First-principles data

| Compound | Space group | Case | Theory | Remark | Lowest E_f (antisite pair) [eV] |
|---|---|---|---|---|---|
| ilmenite-type MgGeO3 | R-3 | elements: metals | HSE06 | - | 1.97 |
| W3TeS5 | P-62m | elements: metals | r²SCAN+rVV10 | - | 9.13 |
| YRu2Si2 | I4/mmm, tetragonal | elements: metals | r2SCAN | - | 3.66 |
| Sc2TeSe2 | Immm | elements: metals | r²SCAN+rVV10 | another defect is cheaper | 2.13 |
| ScRhGe | P-62m | elements: metals | r2SCAN | - | 2.25 |
| Zr2N2Te | P-3m1, trigonal | elements: metals | r2SCAN | another defect is cheaper | 9.93 |
| ScNi3 | P63/mmc, hexagonal | elements: metals | r2SCAN | - | 1.47 |
| Ta2Te3 | P63/mmc, hexagonal | elements: metals | r²SCAN+rVV10 | - | 3.26 |